First-principles data

1. interstitial hydrogen in amorphous indium gallium magnesium oxide (In:Ga:Mg = 1:1:1), 18 electron-trapping sites sampled, Fermi level at the CBM: HISS (remark: a learned potential made the glass; not checked against measurements) fraction of sites with stable charge state -1 56 %, fraction of sites with stable charge state +1 44 %